DFT results

monoclinic zirconium dioxide (space group No. 14), Hf$_{\mathrm{Zr}}$-C$_{\mathrm{O}}$ complex, charge +1, spin 1/2, on the O site with 3 Zr at a mean 2.09 Å, about C1 symmetry, nucleus: Zr with 7 O at 2.07 to 2.25 Å, 3.06 Å from the atom with the most spin by r2SCAN on HSE06 geometries (remark: the isotropic part is numerically unsure by about 3 MHz; the isotropic part lacks core polarization; in a test radical the isotropic part was over 25% off the all-electron value) → ⁹¹Zr isotropic hyperfine coupling constant -4.30 MHz